1. unsupported 6-cation-layer (010) slab cleaved from ferroelectric o-HfO<sub>2</sub> (Pca21), polar axis c, with 2 H2O taken up on each face per 26 Å² cell: PBEsol on r²SCAN+rVV10 geometries (remark: the same calculation in r2SCAN+rVV10 missed its lab check) surface energy γ (mean of both faces, relative to the crystal and free H2O at 0 K) -0.20 J/m², reaction energy per H<sub>2</sub>O taken up by the bare film (negative if exothermic) -1.736 eV